LDA predicts that MgSc3C (Pm-3m) (remark: without LO-TO splitting) has a highest zone-center phonon frequency of 379 cm⁻¹.
PBEsol predicts that MnSnF6 (P-1) (remark: not the ground state; without LO-TO splitting) has a highest zone-center phonon frequency of 540 cm⁻¹.
rVV10 predicts that Hf2SnS2Se4 (P3m1) ((0001) in-plane biaxial strain of -3%) (remark: without LO-TO splitting) has a highest zone-center phonon frequency of 325 cm⁻¹.
PBEsol predicts that BeGeAs2 (I-42d) (remark: without LO-TO splitting) has a highest zone-center phonon frequency of 550 cm⁻¹.